DFT-r2SCAN run on KAg2PO3S (space group Cm, #8) finished: wavenumber of the lowest-lying optical phonon at the Brillouin zone centre (negative if imaginary) = 12.83 1/cm, orientationally averaged electronic relative permittivity εr,∞ = 4.186, directionally averaged long-wavelength refractive index = 2.046
DFT-r2SCAN run on VPd7 (space group I4/mmm, #139), +2% axial strain in the [110] direction finished: wavenumber of the lowest-lying optical phonon at the Brillouin zone centre (negative if imaginary) = 88.72 1/cm
DFT-r2SCAN run on Ba2PtAu (space group Amm2, #38) finished: wavenumber of the lowest-lying optical phonon at the Brillouin zone centre (negative if imaginary) = 45.02 1/cm
DFT-HSE06 run on ScTiIr (space group P-62m) finished: wavenumber of the lowest-lying optical phonon at the Brillouin zone centre (negative if imaginary) = -33.02 1/cm
DFT (LDA) run on K2CdBr2Cl2 (space group C2/m, #12), biaxially strained by -1.5% in the (001) plane finished: wavenumber of the lowest-lying optical phonon at the Brillouin zone centre (negative if imaginary) = 61.08 1/cm
MACE-MPA-0 (machine-learned potential) run on Ga3SbN3As (space group P3m1) finished: wavenumber of the lowest-lying optical phonon at the Brillouin zone centre (negative if imaginary) = -29.52 1/cm
PET-OMAD-S (machine-learned potential) run on HfSnTe4 (space group I-4, #82) finished: wavenumber of the lowest-lying optical phonon at the Brillouin zone centre (negative if imaginary) = 36.32 1/cm
PET-OMAD-S+D3(BJ) (machine-learned potential) run on Al5NP4 (space group R3m) finished: wavenumber of the lowest-lying optical phonon at the Brillouin zone centre (negative if imaginary) = 66.93 1/cm
PET-MAD-S 1.6 (machine-learned potential) run on K2HgSe (space group Fm-3m, #225) finished: wavenumber of the lowest-lying optical phonon at the Brillouin zone centre (negative if imaginary) = 45.36 1/cm
PET-MAD-S 1.6+D3(BJ) (machine-learned potential) run on In4Te2SeS (space group R3m, #160) finished: wavenumber of the lowest-lying optical phonon at the Brillouin zone centre (negative if imaginary) = 19.89 1/cm
vdW-DF-cx run on Ir7In (space group Fm-3m) finished: wavenumber of the lowest-lying optical phonon at the Brillouin zone centre (negative if imaginary) = 79.13 1/cm
DFT-r2SCAN run on MgLa2SnO6 (space group R-3, #148) finished: wavenumber of the lowest-lying optical phonon at the Brillouin zone centre (negative if imaginary) = -29.34 1/cm
HSEsol run on lithium monoboride (LiB) (space group P6_3/mmc, #194), at the lattice parameters of IrB finished: wavenumber of the lowest-lying optical phonon at the Brillouin zone centre (negative if imaginary) = -494.1 1/cm
DFT-HSE06 run on CaCuO2 (space group P4/mmm, #123), +1.5% axial strain in the [110] direction finished: wavenumber of the lowest-lying optical phonon at the Brillouin zone centre (negative if imaginary) = 163.3 1/cm
DFT (LDA) run on HgAl2 (space group Fm-3m, #225), at the lattice parameters of AuAl2 finished: wavenumber of the lowest-lying optical phonon at the Brillouin zone centre (negative if imaginary) = 254.8 1/cm
rVV10 run on AlSCl (space group P3m1, #156), +1.5% strain along the [1-100] axis, no transverse cell relaxation finished: wavenumber of the lowest-lying optical phonon at the Brillouin zone centre (negative if imaginary) = 75.74 1/cm